DFT results

1. K6Au2SeS3 (No. 146): r2SCAN+D3(BJ)-ATM relative permittivity ε_r (electronic contribution, averaged over directions) 3.379, direction-averaged n(0) 1.838, optical birefringence (extraordinary minus ordinary) 0.329
2. Ba2Sc2Ag2S4TeSe (No. 38): r2SCAN (remark: doubtful) relative permittivity ε_r (electronic contribution, averaged over directions) 7.054, direction-averaged n(0) 2.656